Within r2SCAN meta-GGA, a Zn atom (bonded to 4 O; 3.50 Å from the defect) at interstitial H (charge -1; as H on metal; nearest metals Zn at 1.8 Å, In at 1.9 Å, In at 2.8 Å, Ga at 2.8 Å and In at 3.1 Å) in amorphous InGaZnO4 with a low mass density of 5.24 g cm⁻³ (remark: not checked against measurements; a learned potential made the glass; usually not the lowest form at this charge; without the cell's charged background, about 0.2 eV higher per unit of positive charge; with the core hole its sign may differ) is found to have an initial-state Zn 1s core-level binding energy shift relative to the Zn average in the defect-free film of -0.43 eV and a Zn 1s binding energy shift without final-state effects, relative to the same atom in the absence of the defect of -0.26 eV.